DFT results

DFT-r2SCAN predicts that Ba2LaNbO6 in I4/m has a net magnetization of 0.0 μ_B/atom.
DFT-r2SCAN predicts that NaCuTi₂O₆ in Cmmm, orthorhombic has a net magnetization of 0.0 μ_B/atom.
DFT-r2SCAN gives CaLaIn₄ in P6₃/mmc, hexagonal a net magnetization of 0.0 μ_B/atom.
r2SCAN+rVV10 predicts that 4H-GaP in P63mc has a net magnetization of 0.0 μ_B/atom.